Q: What does HSE06 + SOC give for GeAs₂Te₄ (space group R-3m, No. 166)?
A: The intrinsic charge-carrier density (n_i, 300 K) is 1.9e+16 cm^-3, the intrinsic charge-carrier density (n_i, 600 K) is 1.9e+18 cm^-3 and the intrinsic charge-carrier density (n_i, 900 K) is 1.3e+19 cm^-3.

Task: estimate the r2SCAN + SOC result for Te₃Se₄ (space group C2/m, No. 12) (remark: The undoped crystal's own electrons and holes change the coefficient by 10 μV/K or more up to 10²¹ per cm³ at 300 K, up to 10²¹ at 600 K and up to 10²¹ at 900 K, and the second set's often at heavier doping and lower temperature too. Those values, of which some even have their sign reversed, hang on the overlap, and on giving electrons and holes the same relaxation time. r2SCAN can close a real gap. HSE06 gives these bands no gap).
Answer: intrinsic charge-carrier density (n_i, 300 K) 1e+21 cm^-3, intrinsic charge-carrier density (n_i, 600 K) 1.1e+21 cm^-3 and intrinsic charge-carrier density (n_i, 900 K) 1.1e+21 cm^-3

Task: estimate the r2SCAN + SOC result for WSe2 (space group P-6m2) (remark: The undoped crystal's own electrons and holes change the coefficient by 10 μV/K or more up to 10¹⁸ per cm³ at 900 K, and the second set's often at heavier doping and lower temperature too. Those values hang on the gap, and on giving electrons and holes the same relaxation time. r2SCAN usually makes a gap too narrow. HSE06 gives these bands a gap of 1.46 eV).
Answer: intrinsic charge-carrier density (n_i, 600 K) 2e+15 cm^-3 and intrinsic charge-carrier density (n_i, 900 K) 1.7e+17 cm^-3

Q: What does r2SCAN + SOC give for Cu₂CdO₄ (space group I4₁/amd, No. 141) (remark: The undoped crystal's own electrons and holes change the coefficient by 10 μV/K or more up to 10¹⁹ per cm³ at 600 K and up to 10²⁰ at 900 K, and the second set's often at heavier doping and lower temperature too. Those values, of which some even have their sign reversed, hang on the gap, and on giving electrons and holes the same relaxation time. r2SCAN usually makes a gap too narrow. HSE06 gives these bands a gap of 2.40 eV)?
A: The intrinsic charge-carrier density (n_i, 600 K) is 4.6e+17 cm^-3 and the intrinsic charge-carrier density (n_i, 900 K) is 1.1e+19 cm^-3.

Q: What does r2SCAN + SOC give for Sr₂Mg₂P₃ (space group C2/m, No. 12) (remark: The undoped crystal's own electrons and holes change the coefficient by 10 μV/K or more up to 10¹⁹ per cm³ at 900 K, and the second set's often at heavier doping and lower temperature too. Those values hang on the gap, and on giving electrons and holes the same relaxation time. r2SCAN usually makes a gap too narrow. HSE06 gives these bands a gap of 1.10 eV)?
A: The intrinsic charge-carrier density (n_i, 600 K) is 5.9e+16 cm^-3 and the intrinsic charge-carrier density (n_i, 900 K) is 1.3e+18 cm^-3.

Q: What does r2SCAN + SOC give for CuInZrS3 (space group Cmcm) (remark: The undoped crystal's own electrons and holes change the coefficient by 10 μV/K or more up to 10¹⁸ per cm³ at 600 K and up to 10¹⁹ at 900 K, and the second set's often at heavier doping and lower temperature too. Those values hang on the gap, and on giving electrons and holes the same relaxation time. r2SCAN usually makes a gap too narrow. HSE06 gives these bands a gap of 1.14 eV)?
A: The intrinsic charge-carrier density (n_i, 600 K) is 1.3e+17 cm^-3 and the intrinsic charge-carrier density (n_i, 900 K) is 2.6e+18 cm^-3.

Q: What does HSE06 + SOC give for Cd₂TeS (space group I-42d, No. 122)?
A: The intrinsic charge-carrier density (n_i, 900 K) is 1.7e+15 cm^-3.

Q: What does r2SCAN + SOC give for Mg2HgTe3 (space group Cc)?
A: The intrinsic charge-carrier density (n_i, 900 K) is 3.1e+15 cm^-3.

Q: What does r2SCAN + SOC give for β-KBiSe₂ (remark: The undoped crystal's own electrons and holes change the coefficient by 10 μV/K or more up to 10¹⁹ per cm³ at 900 K, and the second set's often at heavier doping and lower temperature too. Those values, of which some even have their sign reversed, hang on the gap, and on giving electrons and holes the same relaxation time. r2SCAN usually makes a gap too narrow. HSE06 gives these bands a gap of 1.17 eV)?
A: The intrinsic charge-carrier density (n_i, 600 K) is 1.7e+16 cm^-3 and the intrinsic charge-carrier density (n_i, 900 K) is 6.8e+17 cm^-3.

Task: estimate the r2SCAN + SOC result for kesterite copper magnesium tin selenide (remark: The undoped crystal's own electrons and holes change the coefficient by 10 μV/K or more up to 10¹⁸ per cm³ at 300 K, up to 10¹⁹ at 600 K and up to 10²⁰ at 900 K, and the second set's often at heavier doping and lower temperature too. Those values, of which some even have their sign reversed, hang on the gap, and on giving electrons and holes the same relaxation time. r2SCAN usually makes a gap too narrow. HSE06 gives these bands a gap of 0.93 eV).
Answer: intrinsic charge-carrier density (n_i, 300 K) 4.1e+16 cm^-3, intrinsic charge-carrier density (n_i, 600 K) 1.6e+18 cm^-3 and intrinsic charge-carrier density (n_i, 900 K) 9.5e+18 cm^-3

Q: What does HSE06 + SOC give for Sr₂ZnAsP (space group Cmc2₁, No. 36)?
A: The intrinsic charge-carrier density (n_i, 900 K) is 5.1e+15 cm^-3.

Q: What does HSE06 + SOC give for Ag2CdSiTeSe3 (space group Cm)?
A: The intrinsic charge-carrier density (n_i, 900 K) is 2.5e+16 cm^-3.

Q: What does r2SCAN + SOC give for Na₂Cu₄S₃ (space group C2/m, No. 12) (remark: The undoped crystal's own electrons and holes change the coefficient by 10 μV/K or more up to 10¹⁹ per cm³ at 300 K, up to 10²⁰ at 600 K and up to 10²⁰ at 900 K, and the second set's often at heavier doping and lower temperature too. Those values hang on the gap, and on giving electrons and holes the same relaxation time. r2SCAN usually makes a gap too narrow. HSE06 gives these bands a gap of 0.78 eV)?
A: The intrinsic charge-carrier density (n_i, 300 K) is 1.2e+18 cm^-3, the intrinsic charge-carrier density (n_i, 600 K) is 1.4e+19 cm^-3 and the intrinsic charge-carrier density (n_i, 900 K) is 4.5e+19 cm^-3.

Task: estimate the HSE06 + SOC result for Cu₄CdZnSn₂S₈ (space group P-42m, No. 111).
Answer: intrinsic charge-carrier density (n_i, 600 K) 5.4e+14 cm^-3 and intrinsic charge-carrier density (n_i, 900 K) 4.4e+16 cm^-3

Q: What does r2SCAN + SOC give for antimony sulfobromide (space group Pnma, No. 62)?
A: The intrinsic charge-carrier density (n_i, 900 K) is 2.3e+15 cm^-3.

Task: estimate the r2SCAN + SOC result for bismuth oxysulfide (space group I4/mmm, No. 139) (remark: The undoped crystal's own electrons and holes change the coefficient by 10 μV/K or more up to 10¹⁹ per cm³ at 900 K, and the second set's often at heavier doping and lower temperature too. Those values hang on the gap, and on giving electrons and holes the same relaxation time. r2SCAN usually makes a gap too narrow. HSE06 gives these bands a gap of 1.27 eV).
Answer: intrinsic charge-carrier density (n_i, 600 K) 1.6e+16 cm^-3 and intrinsic charge-carrier density (n_i, 900 K) 5.8e+17 cm^-3